First-principles data

gaseous MoCp2Cl⁺ (singlet, cation of: chlorobis(cyclopentadienyl)molybdenum) was studied in ωB97M-V//ωB97X-D3(BJ) (remark: a ground state's spin is unsure), where its electronic energy of the triplet relative to the singlet equals 0.06 eV.